RPBE run on O diffusion along the Σ19 (116)[1-10] symmetric tilt grain boundary in bcc Mo (remark: the same calculation in r2SCAN missed its lab check) finished: energy of the segregated solute minus that at its most stable site in bulk Mo = -2.53 eV